DFT results

Q: What does DFT-PBEsol give for the point defect P(S) in PbSnSSe [Pmm2] (12.5% P substitution)?
A: The unit-cell parameter a is 4.165 angstrom, the unit-cell parameter b is 5.906 angstrom, the c is 4.284 angstrom, the average distance from the impurity site to the 6 nearest atoms is 2.883 angstrom and the volume change per atom is -0.723 %.